Computed values

At the r2SCAN meta-GGA level, the (211) surface plane of lutetium iron silicide LuFe4Si2 (space group Pnnm, orthorhombic) shows a surface energy of 2.10 J m-2.

According to DFT (PBEsol), VTi4Mg2LiN8 (space group P-4m2, tetragonal) has a crystallographic density D_x of 4.64 g cm⁻³, an energy relative to competing phases of 80 meV atom⁻¹ and a total density of states (TDOS) at E_F of 0.26 per eV per atom.

According to r2SCAN+U, Mn2FeWO6 (space group P1) has a maximum local magnetic moment of 4.17 μ_B, a magnetization of 0.00 T and a ferromagnetic stabilization energy relative to the lowest competing magnetic order of -31 meV per magnetic atom.

According to HSE06 hybrid DFT, Ruddlesden-Popper ZrBa2O4 (space group I4/mmm, tetragonal) has a calculated band gap of 4.61 eV.

At the r2SCAN meta-GGA level, the barium vanadium thallium arsenide BaV4TlAs4 (space group P4/mmm, tetragonal) shows a crystallographic density D_x of 6.31 g cm⁻³, a cohesion energy of 3.99 eV atom⁻¹ and a total density of states (TDOS) at E_F of 0.282 per eV per atom.

At the r2SCAN+rVV10 level, NH4CrCl3 (space group Cc, monoclinic) shows a crystallographic density D_x of 2.31 g cm⁻³, an energy relative to competing phases of 1 meV atom⁻¹ and a cohesion energy of 3.38 eV atom⁻¹.

According to rev-vdW-DF2, (CH3Cl)2(Cl2) (space group P21/c) has an E_form of -0.25 eV atom⁻¹.

At the r2SCAN meta-GGA level, the lithium iron chromium sulfide LiFeCr4S8 (space group P-1, triclinic) shows a calculated band gap of 0.18 eV.